Calculated properties

Formula & Case & Theory & Bond length from Te to oxo [Å] & Shortest bond length from Te to hydroxide [Å] & Longest bond length from Te to hydroxide [Å] \\
\hline
[TeO(OH)$_{5}$]- in aqueous media & octahedral, singlet & B3LYP-D4/C-PCM with no outer waters & 1.851 & 1.999 & 2.021 \\